Calculated properties

* Nb₄Co₃RuAl₂ in C2: HSE06 hybrid DFT (remark: doubtful: the cell and its end members may not have kept one structure) ΔH_mix relative to Nb₂Co₂Al (Immm) and Nb₂Ru₂Al (Immm) -7.218 meV atom⁻¹